{"compound": "CdF2(111) surface", "system": "ligand transfer F* + BCl3 → Cl* + BFCl2, which hands Cl to a top Cd atom (originally bonded to 7 F), in-plane supercell area: 1.50 nm2", "method": "transition-state theory on ωB97M-V//r2SCAN+rVV10", "remark": "r2SCAN+rVV10 missed its lab check on barriers; a barrierless path may exist; the saddle may be that of another motion", "log10 of the first-order rate constant in s⁻¹ for reaction of the adsorbed reactant at 150 °C": 10.6, "log10 of the first-order rate constant in s⁻¹ for reaction of the adsorbed reactant at 250 °C": 11.0, "log10 of the first-order rate constant in s⁻¹ for reaction of the adsorbed reactant at 350 °C": 11.3}
{"compound": "c-indium(III) oxide", "system": "(V_In + F_O) complex, In site in a shell of 6 O, mean radius 2.19 Å, charge states +2 and +1 with net moments of 2 μB and 1 μB respectively", "method": "DD-r2SCAN", "remark": "the same atoms are lower as another defect; such values missed their lab check", "structural relaxation energy of the q = +2 state from the atomic positions of the q = +1 state [eV]": 1.07, "electron–phonon coupling strength (Huang–Rhys factor) in charge state +2, from the geometry of charge state +1": 34, "accepting-mode phonon energy ħΩ for charge state +2, along the +2/+1 configuration coordinate [meV]": 28, "structural relaxation energy of the q = +1 state from the atomic positions of the q = +2 state [eV]": 1.17, "electron–phonon coupling strength (Huang–Rhys factor) in charge state +1, from the geometry of charge state +2": 34, "accepting-mode phonon energy ħΩ for charge state +1, along the +2/+1 configuration coordinate [meV]": 31}
{"compound": "monoclinic hafnia", "space_group": "P21/c, no. 14", "system": "(F_O + Ba_Hf) complex, O site in a shell of 3 Hf, mean radius 2.08 Å, charge states +1 and 0 with net moments of 0 μB and 1 μB respectively", "method": "HISS", "remark": "a lower electronic state was found; one charge is never the lowest (negative U); such values missed their lab check", "vertical photoluminescence energy for electron capture at charge +1 [eV]": 0.10}
{"compound": "the reaction Ni(CH3N(CH2)CH2CH2N(CH3)CH3)Cl2* → NiCl2* + CH3N(CH2)CH2CH2N(CH3)CH3* on Al-terminated NiAl(100)", "method": "harmonic transition-state theory on RPBE//rev-vdW-DF2", "decadic logarithm of the forward rate coefficient in s⁻¹ at 200 °C": 10.0, "decadic logarithm of the forward rate coefficient in s⁻¹ at 300 °C": 10.9, "decadic logarithm of the forward rate coefficient in s⁻¹ at 400 °C": 11.5, "common logarithm of the rate constant of the back reaction in s⁻¹ per site, at 300 °C and unit coverages": 11.7}
{"compound": "a-Ga-Zn-O (cation ratio Ga:Zn = 1:5)", "system": "Zn atom (bonded to 4 O; 3.85 Å from the defect) at an O vacancy (charge 0; the missing O was bonded to 1 Ga and 2 Zn; nearest metals Ga at 1.5 Å, Zn at 1.5 Å, Zn at 1.8 Å, Ga at 3.1 Å and Zn at 3.2 Å)", "method": "HSE06 on r2SCAN geometries", "remark": "such values missed their lab check; a learned potential made the glass", "C_Q(⁶⁷Zn) [MHz]": 24.4}
{"compound": "SiC (silicon carbide)", "space_group": "P63mc, no. 186", "system": "Sn_Si at an a-type edge threading dislocation, 4H, Burgers vector b = 1/3⟨11-20⟩, dislocation line ∥ [0001], (1-100) glide plane, most stable core found, one defect every 10.1 Å along the dislocation", "method": "DFT (r2SCAN)", "remark": "this method missed its lab check in Si; may not be converged with the cell's size; a better reconstructed core would probably bind less", "Eb to the dislocation (q = 0, Eb > 0 attractive) [eV]": 2.47}
{"compound": "SiHCl3* scission to SiHCl2* + Cl* on Si-terminated IrSi (011) (axis convention b < a < c) precovered by 19.1 Ir nm⁻²", "system": "periodic surface cell of 1.57 square nanometres", "method": "harmonic transition-state theory on RPBE//rev-vdW-DF2", "remark": "an adsorbed state may be short-lived; the surface itself rearranges; the saddle is mainly another motion than the bond's breaking", "common logarithm of the rate constant of the back reaction in s⁻¹ per site, at 300 °C and unit coverages": -2.6}
{"compound": "graphene (free-standing) with a six-atom, single-ring hole whose 6 rim atoms each bear one F, plus one S atom", "method": "rev-vdW-DF2 on r2SCAN+rVV10 geometries", "remark": "barely checked against measurements", "energy released on binding the free atom at its most stable site [eV]": 1.45, "lowest-energy-site energy relative to adsorption on the pristine layer [eV]": -0.61}
{"compound": "COOH adsorbed on Mo(321) with an F precoverage of 10.8 nm⁻²", "system": "periodic surface cell of 1.11 square nanometres", "method": "optB88-vdW//rev-vdW-DF2", "remark": "the same calculation in rev-vdW-DF2 missed its lab check on clean surfaces; the layer rearranges into a higher form than its reference, and a lower one may exist", "formation energy w.r.t. H2O(g) + CH4(g) + H2(g) [eV]": 1.50, "E_ads − E_ads(clean surface), positive if weaker [eV]": 1.19}
{"compound": "TiSi2", "space_group": "Fddd", "system": "randomly placed Mo atoms on Ti sites, 6.2 per 100 lattice sites, or 19% of the Ti sites", "method": "DFT-PBEsol", "DOS at EF [states/(eV atom)]": 0.24}
{"compound": "ordered AlSb0.125As0.875", "space_group": "F-43m, no. 216", "system": "point defect P_As, ordered alloy, Wyckoff 24g, coordinated by 4 Al at an average distance of 2.47 Å, most favourable growth limit, chemical potentials relative to the elemental phases of -0.95 eV (P) and -0.71 eV (As)", "method": "r2SCAN with HSE06 band edges", "remark": "not checked against measurements", "formation energy at the VBM for charge state 0 [eV]": 0.08, "defect formation energy E^f for a mid-gap Fermi level [eV]": 0.08}
{"compound": "clean Cu(111) surface", "system": "C atom (bonded to 2 H, C and Zn; one of 2 alike) of intact adsorbed ZnEt2, adsorbate coverage of 0.67 per nm²", "method": "PBEsol ΔSCF on r2SCAN+rVV10 geometries", "remark": "its lab check passed, but had no case like this; at best metastable, as a reacted form is lower", "C 1s core-level binding energy (CLBE, Fermi-level reference, aligned to one measured peak) [eV]": 283.08}